Simulation summary

rhombohedral BiAlO$_{3}$, +2% biaxial strain in the (0001) plane, other dimensions held
functional: PBE0@PBE
computed band gap: 4.89 eV

ordered W$_{0.25}$Mo$_{0.75}$S$_{2}$ (space group Pmm2, #25), on the lattice of WMo3Se8
functional: HSE
computed smallest direct gap: 1.636 eV

Au7Cu3 (space group C2), +3% biaxial strain in the (100) plane, other dimensions held
functional: SevenNet-l3i5 (machine-learned potential)
energy relative to the unstrained cell: 23.15 meV/atom
mean in-plane stress, positive in tension: 6.875 GPa

CaLa$_{2}$CrO$_{6}$ (space group R$\bar{3}$, #148)
functional: GGA-PBEsol
volume: 12.9 Å³/atom

K$_{2}$AgInF$_{6}$ (space group Fm$\bar{3}$m, #225)
functional: GGA-PBEsol
remark: doubtful
hole mass (harmonic mean over directions): 1.863 m_e

iridium(IV) oxide (IrO$_{2}$) (space group P4$_{2}$/mnm, #136)
functional: DFT-LDA
density of states within about 0.2 eV of the Fermi level: 0.464 states/eV per atom

potassium iodide (KI) (space group Fm$\bar{3}$m, #225)
functional: GGA-PBEsol
bulk modulus: 12 GPa
experimental value: bulk modulus = 11.51 GPa (NaCl structure, ultrasonic)

α-Ga$_{4}$GeO$_{8}$ (space group C2/m, #12), +4.5% shear strain between [010] and [001]
functional: r²SCAN
mean electron mass: 0.28 m_e